revTPSS gives a neutral Mg monovacancy (V_{Mg}) in Ni4ScMg (space group F-43m, no. 216) (24-atom cell) an electronic density of states near the Fermi level (within about 0.4 eV) of 0.861 states/eV per atom.

DFT (PBEsol) predicts that the (001) surface of Tm (space group Fm-3m) (7.5 Å film) has a magnetic moment per atom of 1.0 μB per atom.

hybrid DFT (HSE06) gives a (11-20) slab of AgPd2La3 (space group R-3c, no. 167) (7.7 Å film) (remark: doubtful: the cells may differ in a second way, such as a distortion that only some of them made, so their differences needn't come from the stated change) a work function φ of 2.8 eV.

vdW-DF3-opt2 predicts that the (10-10) surface of Y2ZrN3 (space group P-3m1) (11.6 Å film) (remark: doubtful: it includes the strain energy of another functional's geometry) has a surface energy σ of 2.5 J m-2.

v2-sregTM predicts that Ge substituting for Si (next to 4 Hf, 4 Nb and 1 Zr) in HfZrNb2Si2 (space group I4mm) (1 in 10) has an electronic density of states near the Fermi level (within about 0.4 eV) of 0.495 states/eV per atom.

AM05 gives Ca substituting for Mg (Ca_{Mg}) (next to 1 Al, 4 Cu and 8 Mg) in AlCuMg2 (space group P4mm, no. 99) (1 in 16) (remark: doubtful: it includes the strain energy of another functional's geometry) a substitution energy of 0.1 eV.

hybrid DFT (HSE06) predicts that a neutral La-on-Pd antisite (La_{Pd}) in Al4Cu3PdLa2 (space group P-4m2, no. 115) (40-atom cell, from the pure elements) (remark: doubtful: it includes the strain energy of another functional's geometry) has a formation enthalpy of 2.8 eV.

HISS gives CuAu3 (space group Cmmm, no. 65) a calculated band gap of 0.0 eV. Measurements on CuAu3 (ordered L1_2, Pm-3m) find a band gap of 0 eV (metallic, no gap).

DFT (PBEsol) predicts that Si substituting for As (Si_{As}) in TaCaAs2 (space group R-3m, no. 166) (1 in 14) has a substitution energy of 1.2 eV.

DFT (r2SCAN) predicts that a (110) slab of Ni2PtCo (space group P4mm, no. 99) (7.4 Å film) has a magnetic moment per atom of 1.0 μB per atom.

DFT (PBEsol) predicts that a neutral Sb-on-In antisite (Sb_{In}) in a sheet of InSbSe3 (35-atom cell) (remark: doubtful) has an electron affinity χ of 4.6 eV.

DFT (r2SCAN) predicts that Sn substituting for Sb (Sn_{Sb}) (site 1 of 4) in Al3Ga5As4Sb4 (space group Cm, no. 8) (1 in 8) (remark: doubtful: the moment doesn't fit the electron count, so bands are partly filled on this k-mesh) has a cell spin magnetic moment of 0.556 Bohr magnetons and a largest local magnetic moment (spin contribution) of 0.080 Bohr magnetons.

BEEF-vdW predicts that a (110) slab of HgF2 (mercury(II) fluoride) (space group Fm-3m, no. 225) (21.5 Å film) (remark: doubtful: it includes the strain energy of another functional's geometry) has a surface energy σ of 0.4 J m-2.

DFT (PBEsol) gives Sn substituting for Sb in Fr3K2AgSb2 (space group R-3m) (1 in 8) a cell spin magnetic moment of 1 Bohr magnetons and a largest local magnetic moment (spin contribution) of 0.227 Bohr magnetons.

DFT (LDA) gives a neutral Ir-on-Np antisite (Ir_{Np}) in Ir2NpSi2 (space group P4/nmm, no. 129) (40-atom cell) (remark: not the ground state) an electronic density of states near the Fermi level (within about 0.4 eV) of 1.561 states/eV per atom, a near-EF spin polarization of 68.10 %, a cell spin magnetic moment of 23.84 Bohr magnetons and a largest local magnetic moment (spin contribution) of 3.377 Bohr magnetons.

AM05 predicts that O substituting for N (O_{N}) (site 2 of 4) in Ti2ZrN3 (space group P-3m1, no. 164) (1 in 24) (remark: doubtful: it includes the strain energy of another functional's geometry) has a substitution energy of -1.4 eV.

PBE0-1/3 gives LaTaO4 (lanthanum tantalate) (space group Cmc21, no. 36) a calculated widest band gap in the vicinity of the Fermi level of 6.610 eV and a calculated ε(lowest unoccupied) − ε(highest occupied) of 6.610 eV.

PET-MAD-S 1.6 (machine-learned potential) gives Pb2Si (space group Fm-3m, no. 225) an average volume per atom of 29 Å³/atom.

r2SCAN+D3(BJ)-ATM gives a sheet of Ca2HgBr6 (space group C2/m) (4 layers) an electron affinity χ of 5.0 eV.

hybrid DFT (HSE06) predicts that In2Pt2Sr (space group P21/m, no. 11) (remark: doubtful: it includes the strain energy of another functional's geometry) has a formation energy of -0.8 eV/atom.

DFT (PBEsol) predicts that a (0001) slab of Co (cobalt) (space group R-3m, no. 166) (14.7 Å film) has a magnetic moment per atom of 1.7 μB per atom.

MS1 gives the (001) surface of CsTlTeSe2 (space group C2/m) (9.0 Å film) a calculated band gap of 0.0 eV.

rVV10 gives W substituting for Pt (W_{Pt}) (next to 3 Pt and 3 Te) in Pt2Te3 (space group C2/m, no. 12) (1 in 12) a substitution energy of 1.9 eV.

GAM gives Sc substituting for Ga in spinel ZnGa2O4 (space group Fd-3m) (1 in 8) a substitution energy of -3.0 eV.

hybrid DFT (HSE06) predicts that Zn2Ag2CaBa (space group P-3m1, no. 164) has an electronic density of states near the Fermi level (within about 0.2 eV) of 0.517 states/eV per atom.

DFT (LDA) predicts that a (11-20) slab of Zn4CdS2Se3 (space group R3m, no. 160) (6.0 Å film) (remark: doubtful: it includes the strain energy of another functional's geometry) has a surface energy σ of 0.5 J m-2.

hybrid DFT (HSE06) gives a (101) slab of Sn2Rh (space group I4/mcm, no. 140) (8.5 Å film) (remark: doubtful: it includes the strain energy of another functional's geometry) a surface energy σ of 0.9 J m-2.

r2SCAN+SOC predicts that the (001) surface of La3Pt2Si4 (space group C2/m) (8.3 Å film) has a surface energy σ of 1.2 J m-2.

OFR2 gives Br substituting for O (Br_{O}) (site 1 of 3) in BiAg2O3 (space group Pnn2, no. 34) (1 in 12) (remark: doubtful: it includes the strain energy of another functional's geometry) a substitution energy of 0.3 eV.

r2SCAN+SOC gives Au substituting for Pt (Au_{Pt}) in Pd3Pt (space group P-6m2, no. 187) (25% Au) an electronic density of states near the Fermi level (within about 0.4 eV) of 1.566 states/eV per atom.

HISS gives S substituting for Se (S_{Se}) (site 1 of 2) in a sheet of Sb2Se3 (antimony triselenide) (1 in 18) (remark: doubtful: the result may have an error that comes from the set-up or the analysis) an electron affinity χ of 3.7 eV.

HISS predicts that a sheet of OsO2Cl2 (space group I4/mmm) (3 layers) (remark: doubtful: this k-mesh is coarse for a metal) has a work function φ of 7.5 eV.